Calculated properties

We ran ωB97M-V//ωB97X-D3(BJ) on gaseous Cu(acac)(N2) (name: (acetylacetonato)(dinitrogen)copper) (remark: not checked against measurements; the ion is at best metastable) and found that its adiabatic electron affinity is -0.21 eV and its anion vertical detachment energy is 0.40 eV.
When an isolated pair of neutral F and Sn atoms (lowest electronic state found, the interaction energy over the bare nuclei's repulsion) is calculated with scalar-relativistic r²SCAN (remark: not checked against measurements), the screening function (0.2 Å apart) is 0.257, the screening function (0.25 Å apart) is 0.198, the screening function (0.3 Å apart) is 0.156, the screening function (0.35 Å apart) is 0.126, the screening function (0.4 Å apart) is 0.104 and the screening function (0.45 Å apart) is 0.0852.